[r²SCAN+rVV10] TlTaBr₆ (C2/c): field gradient Vzz (Tl) = 4.71 ×10²¹ V/m², field gradient's asymmetry (Tl) = 0.21, field gradient Vzz (Ta) = -4.78 ×10²¹ V/m², field gradient's asymmetry (Ta) = 0.60, quadrupole coupling size (Ta) = 366 MHz, highest NQR line (Ta) = 75.6 MHz
[r²SCAN] ScZrW₄ (F4̄3m): reflectance (450 nm) = 61 %, reflectance (550 nm) = 62 %, reflectance (633 nm) = 58 %, reflectance (650 nm) = 58 %